Simulation summary

As measured, SnO2 (P42/mnm) has an ionisation energy of 7.9 eV (valence band maximum relative to vacuum). When trigonal SnO₂(0001) surface (space group P3₂21) (8.3 Å thick film) is calculated with GGA-PBE, the ionization potential is 7.15 eV.

We ran GGA-PBEsol on orthorhombic Fe₃Co₅Pt₈ (space group Amm2) and found that its lattice constant a is 2.663 Å, its lattice constant b is 5.345 Å and its lattice constant c is 29.51 Å.

When a neutral O vacancy defect (site 2 of 3) in orthorhombic ordered Ta₀.₂₅Nb₀.₇₅O₂ (space group Cmmm) (24-atom simulation cell) is calculated with GGA-PBEsol, the mean outward shift of the defect site's first shell of neighbours is -0.046 Å and the largest shift of a host atom is 0.291 Å.

We ran GGA-PBEsol on In substituting for Cu in Cu2Al3 (space group P-3m1) (1 in 12) and found that its substitution energy is 2.57 eV.

In the lab, InGaO3 (β-Ga2O3 type, C2/m) shows a band gap of 3.3 eV (approximate). When rhombohedral InGaO₃ (space group R3c) is calculated with HSE06@PBE, the calculated band gap is 3.31 eV.

We ran PBE+D3(BJ) on neutral Sn on the Se site (next to 3 Sn) in trigonal ordered Sn₀.₅Ge₀.₅Se₂ (space group P3̄m1) (24-atom simulation cell) and found that its mean outward shift of the defect site's first shell of neighbours is 0.017 Å and its largest shift of a host atom is 0.318 Å.

We ran PBE+U on a Nb-on-Ti substitution in tetragonal PbTiO₃ ((001)-oriented, in-plane biaxial strain of +2%, 1 of 8 sites doped) (remark: doubtful) and found that its net spin moment of the cell is 0.111 μB and its largest spin moment on one atom is 0.017 μB.

We ran DFT-LDA on monoclinic BiSbSTe₂(010) surface (space group C2/m) (8.4 Å thick film) and found that its electron affinity is 4.29 eV.

We ran HSE06 hybrid DFT on a neutral S vacancy defect (site 2 of 3) in a sheet of ZrSSe (24-atom simulation cell) (remark: doubtful: the k-mesh, or the interpolation on it, may be too coarse) and found that its ionization potential is 5.10 eV.

When a neutral Mo vacancy (site 4 of 5) in WMo7N8 (space group Cm) (32-atom cell) is calculated with GGA-PBE, the density of states within about 0.4 eV of the Fermi level is 0.430 states/eV per atom.

When the (110) surface of TaRu2Al (space group P4/mmm) (8.7 Å film) is calculated with GGA-PBE (remark: doubtful: it includes the strain energy of another functional's geometry), the surface energy is 2.35 J/m².

We ran PBE+D3(BJ) on a two-dimensional (2D) nanosheet of rhombohedral Bi₂Te₂Se (space group R3̄m) (number of layers: 1) and found that its ionization potential is 5.37 eV.